[B3LYP-D4/C-PCM with 12 explicit outer waters] aqueous [Ru(OH)2(H2O)4]⁺, octahedral, doublet: mean Ru–OH bond distance = 1.989 angstrom, mean Ru–O(H2O) bond length = 2.108 angstrom, ⟨nHB⟩ donated to outer-shell waters = 9, average number of HBs accepted from the outer solvating waters = 5
[B3LYP-D4/C-PCM with 12 explicit outer waters] aqueous [Ru(OH)(H2O)5]⁺ ion, oct., spin mult. 1: mean Ru–OH bond distance = 2.125 angstrom, mean Ru–O(H2O) bond length = 2.167 angstrom, ⟨nHB⟩ donated to outer-shell waters = 10.3, average number of HBs accepted from the outer solvating waters = 6.7